Computed values

Task: estimate the RPBE-D3//r2SCAN+rVV10 result for RuO4 adsorbed on freestanding graphene (molecular adsorbate, areal density 0.77 nm⁻²) (remark: not checked against measurements).
Answer: ΔE_ads (negative means binding) -0.49 eV

Q: What does r2SCAN ΔSCF on r2SCAN+rVV10 geometries give for a C atom (in C2H6N; bonded to 3 H and N; one of 2 alike) of reacted SiMe2(NMe2)2 (split into C4H12NSi (on Al and N) and C2H6N (on Al)) on clean AlN(10-10) (adsorption density 1.08 nm⁻²) (remark: its lab check passed, but had no case like this; other products may be lower)?
A: The C 1s binding energy (referenced to the vacuum level of the adsorbate-free surface, calibrated to one measured line) is 290.17 eV.

Task: estimate the r2SCAN meta-GGA result for an O atom (bonded to 3 Ga; 2.65 Å from the defect) at an O vacancy holding one H (charge -1; as H on metal; the missing O was bonded to 3 Ga; nearest metals Ga at 1.7 Å, Ga at 1.9 Å, Ga at 2.2 Å, Ga at 2.7 Å and Ga at 3.2 Å) in Ga2O3 in the amorphous phase (remark: such values missed their lab check; a learned potential made the glass; metals trap two of the electrons, and in HSE06 such forms are almost never as stable as charge +1).
Answer: oxygen-17 quadrupolar coupling C_Q 5.31 MHz and η_Q 0.44

Q: What does r2SCAN meta-GGA give for an In atom (neighbours O at 2.04, 2.07, 2.30 and 2.43 Å; nearest metal Zn at 2.80 Å; 1.98 Å from the defect) with the most spin in its sphere at an O vacancy (charge +1; the missing O was bonded to 1 In and 2 Zn; nearest metals Zn at 1.8 Å, In at 2.0 Å, Zn at 2.3 Å, Zn at 3.4 Å and Zn at 3.5 Å) in amorphous In-Zn-O with In:Zn = 1:1 (remark: not checked against measurements; a learned potential made the glass; this method's Ga and In couplings were 30 to 70% too small in two measured radicals; the isotropic part lacks core polarization; this form is never the stable one in HSE06)?
A: The isotropic hyperfine parameter a for In-115 is 3061 MHz, the ¹¹⁵In HFCC (smallest-magnitude principal component) is 2970 MHz, the ¹¹⁵In hyperfine interaction along the principal axis of second-strongest coupling is 2976 MHz and the largest-magnitude principal value of the ¹¹⁵In hyperfine tensor is 3237 MHz.

Task: estimate the transition-state theory on HSE06-D3(BJ)//r2SCAN+rVV10 result for the reaction OH* + benzotriazole → C6H4N3* + H2O on amorphous HfO2 with 6.7×10¹⁴ OH/cm² (at a gas pressure of 10 Pa, in a 1.19 nm² simulation cell) (remark: r2SCAN+rVV10 missed its lab check on sticking probabilities; a lower path may exist; one patch of a glass that a learned potential made; other bonds change too; the product can fall back, so it assumes a further step that takes 1 s).
Answer: log10 of net reaction events per site per second at 150 °C, disregarding competing reactions -3.4, log10 of net reaction events per site per second at 250 °C, disregarding competing reactions -2.5, log10 of net reaction events per site per second at 350 °C, disregarding competing reactions -0.9 and log10 of net reaction events per site per second at 450 °C, disregarding competing reactions -0.3

Task: estimate the LDA on r2SCAN+rVV10 geometries result for Be in place of Al at the 180° domain wall on (11-20) in wurtzite AlN (the armchair inversion boundary, charge -1, one defect per 107 Å² of wall, wall moving held flat) (remark: not checked against measurements; uncorrected for its images' field, which can attract the wall).
Answer: migration barrier for the domain-wall step through the defect, easier direction 1.855 eV, barrier to the wall stepping through the defect in the less favorable direction 1.855 eV, highest overall energy barrier for domain-wall motion past the defect in the easier direction 2.066 eV and overall migration barrier of the domain wall past the defect in the harder direction 2.078 eV

Task: estimate the transition-state theory on RPBE with r2SCAN+rVV10's prefactor result for the Mo monomer on a monolayer of Zn strained pseudomorphically to Cu(100) (remark: not checked against measurements; the adatom is metastable, as it's lower once it enters or rearranges the surface; the adatom is partly embedded, or the surface buckles under it; the added element's arrangement is assumed).
Answer: k_hop per path along the easiest direction (T = 25 °C) 620000 s⁻¹, k_hop per path along the easiest direction (T = 100 °C) 1.3e+07 s⁻¹, k_hop per path along the easiest direction (T = 250 °C) 4.1e+08 s⁻¹ and k_hop per path along the easiest direction (T = 400 °C) 2.7e+09 s⁻¹

Task: estimate the r2SCAN meta-GGA result for migration of the hydrogen interstitial in cubic Ir [Fm-3m, #225] (H in 3-fold Ir coordination at the rate-determining saddle point for three-dimensional diffusion).
Answer: lower vibrational energy ħω of H perpendicular to the migration path (host atoms fixed) 212 meV and vibrational quantum of H for the higher of two modes orthogonal to the reaction coordinate (rigid host) 212 meV

Task: estimate the LAK on r2SCAN geometries result for a Zn atom (bonded to 4 O; 3.42 Å from the defect) at an O vacancy holding one H (charge -1; as H on metal; the missing O was bonded to 1 In and 2 Ga; nearest metals Ga at 1.6 Å, In at 2.1 Å, Ga at 2.5 Å, Zn at 3.4 Å and In at 3.5 Å) in InGaZnO4 (amorphous, low density, 5.53 g/cm³) (remark: such values missed their lab check; a learned potential made the glass; metals trap two of the electrons, and in HSE06 such forms are almost never as stable as charge +1; includes a lasting rearrangement of the glass).
Answer: ⁶⁷Zn NMR quadrupolar coupling parameter C_Q 14.7 MHz

Q: What does HSE06 on r2SCAN geometries give for a Zn atom (bonded to 4 O; 2.41 Å from the defect) at interstitial H (charge -1; as a hydroxyl; nearest metals Zn at 2.4 Å, Zn at 2.4 Å, Zn at 2.4 Å, Ga at 2.9 Å and Zn at 2.9 Å) in amorphous Ga-Zn-O with Ga:Zn = 1:5 (remark: such values missed their lab check; a learned potential made the glass; metals trap two of the electrons, and in HSE06 such forms are almost never as stable as charge +1; the sign means little, as η is near 1)?
A: The ⁶⁷Zn NMR quadrupolar coupling parameter C_Q is -25.6 MHz.

Task: estimate the r2SCAN+rVV10 result for wurtzite-type AlN with zinc substituted on 25% and silicon on 25% of the cation sites (unstressed single-domain crystal, disorder represented by a single Al24Zn12Si12N48 quasirandom cell) (remark: not checked against measurements).
Answer: e33 1.09 C/m2, e31 -0.47 C/m2, e15 -0.30 C/m2 and e31,f -0.76 C/m2

Q: What does HSE06 ΔSCF give for an O atom (bonded to 3 Al at 1.78 to 2.00 Å; 6.4 Å from the defect's centre; 5.0 Å into the amorphous Al2O3 from the interface at the Ga face (0001) of Al0.25Ga0.75N) at an O vacancy (charge 0; 3.2 Å into the amorphous Al2O3 from the interface at the N face (000-1) of Al0.25Ga0.75N) in a stack of Al2O3 layer on the (0001) surface of Al0.25Ga0.75N (remark: atoms' shifts narrowly missed their lab check; one small model of the interface; the glass has partly ordered)?
A: The O 1s CLS vs. mean BE inside defect-free a-Al2O3 is -0.32 eV.